First-principles data

Sc6C2I11 (P-1) by r²SCAN+rVV10 → density of states effective mass for electrons 11 m₀, effective density of states at the conduction band edge at 300 K 8.7e+20 per cm³, CB1–CB2 separation within the CBM spin channel 0.00 eV, hole DOS effective mass 12 m₀, effective density of states in the valence band at 300 K 1.1e+21 per cm³, E(VB) − E(VB−1) in the spin channel of the valence-band maximum 0.00 eV
Pd15CuIn4 (P4/mmm) by r2SCAN → calculated Eg 0.00 eV
RbTl(SeO4)2 (R-3) by r2SCAN → non-SOC r2SCAN band gap 2.67 eV
Na3AgIn2 (Fd-3m) by r2SCAN → E_f -0.20 eV/atom